1. CH3CH2I(ads) on Pt(111): rev-vdW-DF2 shortest adsorbate-to-substrate I–Pt bond distance 2.70 Å, intra-adsorbate C–H bond length 1.10 Å, C–C bond distance in the adsorbate 1.50 Å, intra-adsorbate C–I bond length 2.26 Å